Simulation summary

Compound; Space group; Case; Theory; Result
LiAg3Ru2O6; C2/m; Al substituting for Ru, 1 in 6; r2SCAN; "length of lattice vector a 5.170 Å; b 8.947 Å; c lattice constant 6.511 Å; average distance from the dopant site to its 6 nearest neighbors 1.914 Å; relative variation of the volume per atom -1.177 %"
Cd4Zn2S3Te3; P3m1; In substituting for Cd (site 2 of 4), 1 in 12; r2SCAN; "length of lattice vector a 4.310 Å; c lattice constant 21.05 Å; average distance from the dopant site to its 4 nearest neighbors 2.747 Å; relative variation of the volume per atom 0.973 %"
TiPtPd; Pnma; Zr substituting for Ti, 1 in 8; PBEsol; "length of lattice vector a 4.949 Å; b 4.428 Å; c lattice constant 8.268 Å; average distance from the dopant site to its 12 nearest neighbors 2.820 Å; relative variation of the volume per atom 1.592 %"
Sr6AgMg intermetallic; Fmmm; -; r2SCAN; "length of lattice vector a 8.218 Å; b 8.217 Å; c lattice constant 21.05 Å; crystallographic density D_x 3.075 g/cm³; avg. NN distance r_NN 3.658 Å; mean separation ⟨d⟩ between magnesium and its 8 closest neighbors 3.508 Å"
D022 Al3V; -; Ag-for-Al substitution (site 1 of 2), 1 in 27; r2SCAN; "length of lattice vector a 3.757 Å; c lattice constant 8.247 Å; average distance from the dopant site to its 12 nearest neighbors 2.763 Å; relative variation of the volume per atom 0.759 %"
ordered Mg2IrGe0.5Si0.5; P-6m2; Al-for-Ge substitution, 1 in 4; r2SCAN; "length of lattice vector a 4.220 Å; c lattice constant 8.804 Å; average distance from the dopant site to its 3 nearest neighbors 2.461 Å; relative variation of the volume per atom 0.148 %"
Mg2Sc2Ag3Zn intermetallic; P-4m2; Cd-for-Mg substitution, 12.5% Cd; r2SCAN; "length of lattice vector a 4.714 Å; c lattice constant 6.682 Å; average distance from the dopant site to its 8 nearest neighbors 2.921 Å; relative variation of the volume per atom 0.002 %"
Tl3PO4; P63; Sb-for-P substitution, 1 in 4; r2SCAN; "length of lattice vector a 8.681 Å; c lattice constant 5.150 Å; average distance from the dopant site to its 4 nearest neighbors 1.885 Å; relative variation of the volume per atom 4.884 %"